bare wurtzite ZnO(10-10), reaction SiH3* → SiH2* + H* (further dissociation; following SiH3(NiPr2) → SiH3* + NiPr2*; the grafted Si is bonded to one O of the surface), 1.34 nm² cell
functional: transition-state theory on rev-vdW-DF2//r²SCAN+rVV10
remark: not checked against measurements
log10[k(100 °C)/s⁻¹]: 7.0
log10[k(200 °C)/s⁻¹]: 8.0
log10[k(300 °C)/s⁻¹]: 8.7
log10[k(400 °C)/s⁻¹]: 9.1

bare amorphous InGaZnO4, reaction Si2Cl6 → SiCl3* + SiCl3* (dissociative adsorption; SiCl3 = trichlorosilyl), 1.16 nm² cell
functional: transition-state theory on HSE06-D3(BJ)//r²SCAN+rVV10
remark: r2SCAN+rVV10 missed its lab check on barriers; a barrierless path may exist; one patch of a glass that a learned potential made
decadic logarithm of the unimolecular rate constant (s⁻¹) for reaction of the adsorbed complex at 100 °C: 11.9

otherwise H-covered Ge(001)-2×1, reaction PH2* + H* → PH* + H2(g) (elimination from an adsorbed fragment; the group's H leaves with the other site's H) at neighbouring atoms of two dimers in one row (Ge-PH2 and Ge-H), 2.56 nm² cell
functional: transition-state theory on RPBE//r²SCAN+rVV10
remark: not checked against measurements; a spin crossing wasn't calculated
log10[k(300 °C)/s⁻¹]: -1.5
log10[k(400 °C)/s⁻¹]: 0.9
log10[k(500 °C)/s⁻¹]: 2.8

unmodified (-111) face of monoclinic-phase ZrO2, ligand transfer O* + SiF4 → O-SiF3* + F*, which hands F to a top Zr atom (originally bonded to 6 O), 1.33 nm² cell
functional: transition-state theory on r²SCAN+rVV10
remark: not checked against measurements; a higher saddle may lie on the way; the saddle covers only a later part of the step
common logarithm of the elementary-step rate constant in s⁻¹ at 150 °C, referenced to the adsorbed state: 11.6
common logarithm of the elementary-step rate constant in s⁻¹ at 250 °C, referenced to the adsorbed state: 11.9
common logarithm of the elementary-step rate constant in s⁻¹ at 350 °C, referenced to the adsorbed state: 12.1

(101) surface of α-cristobalite SiO2 with 4.9 Q³ silanols per nm², reaction O-SiHCl(OH)* + H2O → O-SiH(OH)2* + HCl (co-reactant's ligand exchange; following O-H* + SiHCl3 → O-SiHCl2* + HCl and then O-SiHCl2* + H2O → O-SiHCl(OH)* + HCl; the grafted Si is bonded to one O of the surface), 1.63 nm² cell
functional: transition-state theory on HSE06-D3(BJ)//r²SCAN+rVV10
remark: r2SCAN+rVV10 missed its lab check on barriers; a higher saddle may lie on the way
decadic logarithm of the unimolecular rate constant (s⁻¹) for reaction of the adsorbed complex at 300 °C: 2.5
decadic logarithm of the unimolecular rate constant (s⁻¹) for reaction of the adsorbed complex at 400 °C: 3.8

bare Ta(110) facet, reaction Me* + H* → CH4 (ligand's removal by adsorbed hydrogen; following CH4 → Me* + H*), 1.23 nm² cell
functional: transition-state theory on RPBE//r²SCAN+rVV10
remark: not checked against measurements
log10[k(100 °C)/s⁻¹]: -11.0
log10[k(200 °C)/s⁻¹]: -5.7
log10[k(300 °C)/s⁻¹]: -2.2
log10[k(400 °C)/s⁻¹]: 0.3

hydroxylated rutile SnO2(110) with 4.7 terminal OH and 4.7 bridging OH per nm², reaction OH* + HCOOH → O2CH* + H2O (surface group's replacement), 1.29 nm² cell
functional: transition-state theory on RPBE//r²SCAN+rVV10
remark: not checked against measurements; sensitive to the slab's thickness
log k (base 10, s⁻¹) referenced to the adsorbed state, T = 300 °C: 0.2

Si(001)-(2×1), bare except at the reaction site, reaction Ge2H5* → GeH2* + GeH3* (decomposition of an adsorbed fragment; the group's GeH3 moves to a surface Si atom that is bonded to its site, and its Ge atom bonds to a surface Si atom that is bonded to its site) at neighbouring atoms of two dimers in one row (Si-Ge2H5 and Si-H), 2.36 nm² cell
functional: transition-state theory on HSE06-D3(BJ)//r²SCAN+rVV10
remark: r2SCAN+rVV10 missed its lab check on barriers; a state with two lone dangling bonds may have a lower, spin-polarized form; other bonds change too; the reference surface relaxed to a lower form
log10[k(400 °C)/s⁻¹]: 7.5
log10[k(600 °C)/s⁻¹]: 8.8
log10[k(800 °C)/s⁻¹]: 9.6
log10[k(1000 °C)/s⁻¹]: 10.1

Si0.5Ge0.5(100)-(2×1), with one F on each dimer atom, etch step (*Si)2(*SiF)GeF + HF(g) → (*Si)2GeF2 + *SiHF (HF breaking the Ge-Si dimer bond), at a site where one Ge atom starts bonded to F at 1.74, Si at 2.40, Si at 2.41, Si at 2.46 Å, 1.22 nm² cell
functional: transition-state theory on rev-vdW-DF2//r²SCAN+rVV10
remark: r2SCAN+rVV10 missed its lab check on barriers; one random arrangement of the alloy
common logarithm of the elementary-step rate constant in s⁻¹ at 25 °C, referenced to the adsorbed state: -12.0
common logarithm of the elementary-step rate constant in s⁻¹ at 250 °C, referenced to the adsorbed state: -1.4
common logarithm of the elementary-step rate constant in s⁻¹ at 600 °C, referenced to the adsorbed state: 4.3

bixbyite-structure Y2O3(111) surface hydroxylated with 3.1 bridge-bonded OH per nm², reaction O-H* + InMe3 → O-InMe2* + CH4 (first ligand exchange), 1.94 nm² cell
functional: transition-state theory on rev-vdW-DF2//r²SCAN+rVV10
remark: r2SCAN+rVV10 missed its lab check on barriers
log k (base 10, s⁻¹) referenced to the adsorbed state, T = 100 °C: -0.5
log k (base 10, s⁻¹) referenced to the adsorbed state, T = 200 °C: 2.4
log k (base 10, s⁻¹) referenced to the adsorbed state, T = 300 °C: 4.2
log k (base 10, s⁻¹) referenced to the adsorbed state, T = 400 °C: 5.5

NH2/NH-terminated β-Si3N4(0001) (6.0 and 6.0 nm⁻², respectively), reaction N-SiH(NH2)2* + NH3 → N-Si(NH2)3* + H2 (co-reactant's ligand exchange; following N-H* + SiH2Cl2 → N-SiH2Cl* + HCl and then N-SiH2Cl* + NH3 → N-SiH2(NH2)* + HCl and then N-SiH2(NH2)* + NH3 → N-SiH(NH2)2* + H2; the grafted Si is bonded to one NH of the surface), 1.50 nm² cell
functional: transition-state theory on HSE06-D3(BJ)//r²SCAN+rVV10
remark: r2SCAN+rVV10 missed its lab check on barriers; a higher saddle may lie on the way
decadic logarithm of the unimolecular rate constant (s⁻¹) for reaction of the adsorbed complex at 300 °C: -2.8
decadic logarithm of the unimolecular rate constant (s⁻¹) for reaction of the adsorbed complex at 400 °C: -0.8

otherwise unpassivated AlN(10-10) surface, reaction Ga(CH3)2* + H* → GaCH3* + CH4(g) (elimination from an adsorbed fragment; the group's CH3 leaves with the other site's H) at two bonded surface atoms (Al-H and N-Ga(CH3)2), 1.23 nm² cell
functional: transition-state theory on HSE06-D3(BJ)//r²SCAN+rVV10
remark: not checked against measurements; the forward barrier counts from a state in which a bond has already changed; the surface rearranged as it relaxed
log k (base 10, s⁻¹) relative to an intermediate as the starting state, T = 1100 °C: 7.7
log k (base 10, s⁻¹) relative to an intermediate as the starting state, T = 1350 °C: 8.7
log k (base 10, s⁻¹) relative to an intermediate as the starting state, T = 1600 °C: 9.3

m-HfO2(-111) carrying 2.3 terminal OH/nm², 2.3 bridging OH/nm² and 2.3 H2O/nm², reaction O-H* + AlMe3 → O-AlMe2* + CH4 (first ligand exchange), 1.31 nm² cell
functional: transition-state theory on RPBE//r²SCAN+rVV10
remark: r2SCAN+rVV10 missed its lab check on barriers; other bonds change too
log k (base 10, s⁻¹) referenced to the adsorbed state, T = 100 °C: 11.5
log k (base 10, s⁻¹) referenced to the adsorbed state, T = 200 °C: 11.9

clean Si(001)-2×1, strained by +3.0% in its plane, reaction In (adatom) + Si (top layer) → In (top layer) + Si (adatom) (an adatom's exchange into the top layer), 2.51 nm² cell
functional: transition-state theory on RPBE//r²SCAN+rVV10
remark: not checked against measurements; a bare dimer is flat rather than buckled in some state; a structure isn't fully relaxed; its electronic state is in doubt; on this stretched face a flat dimer may be lower
log10[k(400 °C)/s⁻¹]: -1.7
log10[k(600 °C)/s⁻¹]: 1.6
log10[k(800 °C)/s⁻¹]: 3.7
log10[k(1000 °C)/s⁻¹]: 5.1

hydroxylated Al2O3(0001) of the α phase, with 15.3 bridging OH groups per nm², reaction O-H* + O-AlH2(NEtMe2)* → (O)2AlH(NEtMe2)* + H2 (later ligand exchange; following O-H* + AlH3(NEtMe2) → O-AlH2(NEtMe2)* + H2; the grafted Al is bonded to one O and one OH of the surface), 1.37 nm² cell
functional: transition-state theory on rev-vdW-DF2//r²SCAN+rVV10
remark: r2SCAN+rVV10 missed its lab check on barriers
lg(k/s⁻¹) for passage through the transition state at 100 °C: 7.2
lg(k/s⁻¹) for passage through the transition state at 200 °C: 8.4
lg(k/s⁻¹) for passage through the transition state at 300 °C: 9.3
lg(k/s⁻¹) for passage through the transition state at 400 °C: 9.8

GaN(0001), with OH on three in four of the top Ga atoms and H2O on the rest, reaction O-H* + Si2Cl6 → O-Si(SiCl3)Cl2* + HCl (first ligand exchange; SiCl3 = trichlorosilyl), 1.05 nm² cell
functional: transition-state theory on ωB97M-V//r²SCAN+rVV10
remark: r2SCAN+rVV10 missed its lab check on barriers; a more strongly bound state lies off this path; other bonds change too; the polar slab has an unscreened field
log k (base 10, s⁻¹) referenced to the adsorbed state, T = 100 °C: 7.0
log k (base 10, s⁻¹) referenced to the adsorbed state, T = 200 °C: 8.6
log k (base 10, s⁻¹) referenced to the adsorbed state, T = 300 °C: 9.6
log k (base 10, s⁻¹) referenced to the adsorbed state, T = 400 °C: 10.4